Simulation summary

formula & case & theory & remark & result \\
\hline
Ta5Si3 on Si(111), with segregated Ga & - & r²SCAN & - & interfacial energy γ 1.29 J m⁻² \\
amorphous Al2Hf2O7 on 4H-SiC & - & dielectric-dependent PBE0 & a learned potential made the glass & calculated electronic band gap of the insulating layer 6.642 eV \\
Pm-3m SrTl(111) on R-3 CrCl3(0001) & - & r2SCAN+rVV10 & - & shortest interfacial contact distance 2.84 Å; interfacial dipole energy -2.89 eV \\
Sb_Si at the abrupt SiO$_2$/Si(110) interface & areal density 1.59 × 10¹⁴ cm⁻² & HSE & a nearly equal site gives another shift; includes band bending; an idealized interface; this method failed its lab check & dopant-induced potential step at the SiO$_2$/Si interface (positive when SiO$_2$ bands rise relative to Si) -0.65 eV \\
AlAs(110) [F-43m] on an Y$_2$Ti$_2$O$_7$(110) [Fd-3m] substrate & - & r2SCAN+rVV10 & - & W$_{sep}$ 0.65 J m⁻²; shortest interfacial contact distance 1.74 Å; interfacial dipole energy 0.25 eV \\
Pd2Ge on ZnO(0001) & - & r²SCAN & - & interfacial energy γ 1.41 J m⁻² \\
Gd$_3$Si$_5$ on top of Si(111), with Ca segregated at the interface & - & r2SCAN with HSE06 band edges & this method failed its lab check; 4f levels left out & Schottky barrier Φ$_n$ 0.41 eV; Schottky barrier Φ$_p$ 0.71 eV \\
P-1 HfZrO4(101) on Fm-3m Pt(100) & - & r2SCAN+rVV10 & this method missed its lab check & static ε$_{zz}$ of the film (z along the normal) 17.3 \\